Computed values

[r2SCAN+U] triclinic AgFeV₂O₇ [P1̄]: phonon free energy at 50 K = 68 meV atom⁻¹, phonon free energy at 100 K = 66 meV atom⁻¹, phonon free energy at 200 K = 54 meV atom⁻¹, phonon free energy at 298 K = 35 meV atom⁻¹, phonon free energy at 600 K = -60 meV atom⁻¹, phonon free energy at 1000 K = -240 meV atom⁻¹
[r2SCAN] monoclinic CaSO₃ [P2₁/c]: phonon free energy at 50 K = 77 meV atom⁻¹, phonon free energy at 100 K = 76 meV atom⁻¹, phonon free energy at 200 K = 67 meV atom⁻¹, phonon free energy at 298 K = 51 meV atom⁻¹, phonon free energy at 600 K = -32 meV atom⁻¹, phonon free energy at 1000 K = -196 meV atom⁻¹
[r2SCAN+rVV10] orthorhombic Ba₂CaBi₂ [Cmc2₁]: phonon free energy at 50 K = 14 meV atom⁻¹, phonon free energy at 100 K = 4 meV atom⁻¹, phonon free energy at 200 K = -31 meV atom⁻¹, phonon free energy at 298 K = -77 meV atom⁻¹, phonon free energy at 600 K = -266 meV atom⁻¹, phonon free energy at 1000 K = -575 meV atom⁻¹
[r2SCAN] monoclinic Ba₂Mn₂As₂O [C2/m]: phonon free energy at 50 K = 29 meV atom⁻¹, phonon free energy at 100 K = 25 meV atom⁻¹, phonon free energy at 200 K = 3 meV atom⁻¹, phonon free energy at 298 K = -29 meV atom⁻¹, phonon free energy at 600 K = -171 meV atom⁻¹, phonon free energy at 1000 K = -418 meV atom⁻¹
[r2SCAN+U] orthorhombic BaNd₂NiO₅ [Immm]: phonon free energy at 50 K = 49 meV atom⁻¹, phonon free energy at 100 K = 46 meV atom⁻¹, phonon free energy at 200 K = 32 meV atom⁻¹, phonon free energy at 298 K = 10 meV atom⁻¹, phonon free energy at 600 K = -99 meV atom⁻¹, phonon free energy at 1000 K = -302 meV atom⁻¹
[r2SCAN] Mg2MnSc2S6 [C2/m]: phonon free energy at 50 K = 40 meV atom⁻¹, phonon free energy at 100 K = 38 meV atom⁻¹, phonon free energy at 200 K = 24 meV atom⁻¹, phonon free energy at 298 K = 1 meV atom⁻¹, phonon free energy at 600 K = -112 meV atom⁻¹, phonon free energy at 1000 K = -321 meV atom⁻¹
[r2SCAN+rVV10] orthorhombic GeSb₂Te₄ [Pbam]: phonon free energy at 50 K = 16 meV atom⁻¹, phonon free energy at 100 K = 7 meV atom⁻¹, phonon free energy at 200 K = -26 meV atom⁻¹, phonon free energy at 298 K = -71 meV atom⁻¹, phonon free energy at 600 K = -252 meV atom⁻¹, phonon free energy at 1000 K = -553 meV atom⁻¹
[r2SCAN] BiRuTe [P21/c]: phonon free energy at 50 K = 27 meV atom⁻¹, phonon free energy at 100 K = 22 meV atom⁻¹, phonon free energy at 200 K = 1 meV atom⁻¹, phonon free energy at 298 K = -31 meV atom⁻¹, phonon free energy at 600 K = -174 meV atom⁻¹, phonon free energy at 1000 K = -424 meV atom⁻¹